Simulation summary

[SevenNet-0 (machine-learned potential)] Sr4Mg3 in I4/mmm: E_f = -0.02 eV/atom
[optB88-vdW] TaNb₂Mo₂Si₁₀ in Fmmm, No. 69 (remark: doubtful: it includes the strain energy of another functional's geometry): E_f = -0.25 eV/atom